{"compound": "a-InGaZnO4", "system": "O atom (bonded to 3 In and 1 Ga; 3.47 Å from the defect) at an O vacancy holding two H (charge +2; as one H on metal and a hydroxyl; the missing O was bonded to 2 In, 1 Ga and 1 Zn; nearest metals In at 2.0 Å, Zn at 2.1 Å, Ga at 2.3 Å, In at 2.8 Å and Zn at 3.2 Å)", "method": "HSE06 on r2SCAN geometries", "remark": "such values missed their lab check; a learned potential made the glass; the sign means little, as η is near 1", "quadrupole coupling C_Q of ¹⁷O [MHz]": -1.58}